Simulation summary

B3LYP-D4/C-PCM predicts that the first intermediate in the aqueous cleavage of the Si-Si bond of SiH-Si across the dimer of a nine-atom cage cut from Si(100) and capped with H (a cluster model of silicon) by F⁻ (3 further explicit waters, etchant at 1 mol/L, associative path; at this point: adduct) has a Si–Si(leaving group) distance of 2.376 angstrom, an internuclear separation R(Si–F) of the new bond of 1.908 angstrom and a ∠(new ligand–central atom–leaving group) of 87 degrees.
B2GP-PLYP-D3(BJ)//ωB97X-D3(BJ) gives the reaction SnF2I(g) + e⁻ → SnFI⁻(g) + F(g) (remark: not checked against measurements) a thermodynamic threshold (T = 0 K) of 1.37 eV.
r2SCAN+rVV10 predicts that SiH3(NEt2) adsorbed on bare TiN(100) (coverage 0.86 per nm², intact) (remark: this method missed its lab check) has an adsorption energy (negative if bound) of -1.91 eV.
r2SCAN ΔSCF gives an O atom (neighbours Zn at 1.87 Å (which has 4 O), Zn at 1.94 Å (5 O), Zn at 2.03 Å (6 O), Ga at 2.04 Å (5 O)) in amorphous In-Ga-Zn oxide (In:Ga:Zn = 1:1:4) (defect-free, quenched sample 3) (remark: not checked against measurements; a learned potential made the glass) an O 1s BE shift vs. mean O BE of the defect-free film of -0.37 eV.
r2SCAN + Boltzmann transport with a constant mean free path gives orthorhombic KHg2 [#74] (r2SCAN structure, axes a < b < c) (remark: this method missed its lab check) an effective carrier density derived from the magnitude of the averaged Hall coefficient at 295 K of 2.30 ×10²² cm⁻³ and a Hall mobility per nanometre of carrier mean free path (T = 295 K) of 1.48 cm²/Vs.
ωB97X-D3(BJ) gives gaseous AlMeBr⁻ (singlet, anion of: bromo(methyl)aluminium) a d(Al–C) of 2.033 angstrom, a d(Al–Br) of 2.492 angstrom and an angle subtended at Al by Br and C of 94 degrees.
r2SCAN on HSE06 geometries gives V_Si in zircon (ZrSiO4) (charge -3, spin 1/2, about Cs symmetry, nucleus: Zr with 8 O at 1.98 to 2.41 Å, 2.15 Å from the atom with the most spin) (remark: this charge is never the stable one; the isotropic part is numerically unsure by about 3 MHz; the isotropic part lacks core polarization; in a test radical the isotropic part was over 25% off the all-electron value) a ⁹¹Zr Fermi contact term A_iso of -3.89 MHz.
PBEsol on rescaled r2SCAN geometries gives an isolated 2.41 nm thick (100) slab of cubic cobalt monosilicide (CoSi) [#198] (44 atomic layers, both faces Co/Si-terminated and cut 0.87 Å above the next Co/Si layer) (remark: functionals differ widely on its moments) a highest atom-resolved magnetic moment of 0.00 μ_B.
r2SCAN+rVV10 predicts that chlorine atom bound to the bare copper(100) surface (coverage 0.99 per nm²) (remark: this method missed its lab check) has an adsorption energy (negative if bound) of -3.86 eV and an E_ads (vs. ½ Cl2) of -2.55 eV.
r2SCAN+rVV10 predicts that Mo/1H-WS2 monolayer with one upper-face S monovacancy (one Mo atom, no substrate) (where it lands from below) (remark: this method missed its lab check) has a Δz from the sheet mid-plane (positive upward) of -3.01 angstrom.
r2SCAN+rVV10 gives iPrOH adsorbed on bare θ-TaN(0001), ending in Ta (coverage 1.12 per nm², intact) (remark: the surface is metastable, as it has a lower form; at best metastable, as a reacted form is lower in r2SCAN+rVV10) an adsorbate charge state from Bader charge analysis (net charge, electron gain negative) of -0.02 e and an adsorbate-induced work function change of -1.40 eV.
ωB97X-D3(BJ) predicts that gaseous BMe(OH)⁺ (singlet, cation of: hydroxo(methyl)boron) has a ZPVE of 1.423 eV, a harmonic frequency of the softest vibrational mode of 102 cm^-1 and a highest vibrational frequency in the harmonic approximation of 3842 cm^-1.
optB88-vdW//rev-vdW-DF2 predicts that the reaction Rh(hfac)(CO)2(g) + 11/2 H2(g) → Rh(s) + CF3CHO(g) + 3 CO(g) + 2 CH4(g) + 3 HF(g) (hfac: hexafluoroacetylacetonate) (remark: this method missed its lab check, putting depositions too far uphill) has a ΔE_elec of reaction of -1.01 eV, a Gibbs free energy of reaction at 200 °C and 1 bar partial pressure of each gas of -2.93 eV, a Gibbs free energy of reaction at 300 °C and 1 bar partial pressure of each gas of -3.44 eV and a Gibbs free energy of reaction at 400 °C and 1 bar partial pressure of each gas of -3.93 eV.
r2SCAN gives an O atom (bonded to 2 In and 2 Zn; 3.89 Å from the defect) at interstitial H (charge +1; as a hydroxyl; nearest metals Ga at 2.3 Å, In at 2.5 Å, In at 2.8 Å, In at 3.1 Å and Zn at 3.2 Å) in amorphous InGaZnO4 (cooled at 3 K/ps) (remark: such values missed their lab check; a learned potential made the glass; the sign means little, as η is near 1) an electric quadrupole coupling constant C_Q of the O-17 nucleus of -1.86 MHz and a quadrupolar asymmetry of 0.97.
rev-vdW-DF2//r2SCAN+rVV10 gives atomic F adsorbed on 4H-SiC(0001), with one H on each top Si atom (coverage 1.02 per nm², reacted: on 1 Si, H came loose from the slab, and in the surface 1 Si-H bond opened) (remark: not checked against measurements; other products may be lower) an adsorption energy with surface reaction, referenced to the gas-phase molecule (exothermic negative) of -2.82 eV.
DD-PBE0 on HSE06 geometries predicts that the N_O–V_O center in wurtzite zinc monoxide (charge 0, spin 1/2, about Cs symmetry) (remark: this charge is never the stable one) has a total spin-up minus spin-down population of the N atoms of 0.07 electrons, a total spin-up minus spin-down population of the O atoms of 0.30 electrons and a total spin-up minus spin-down population of the Zn atoms of 0.63 electrons.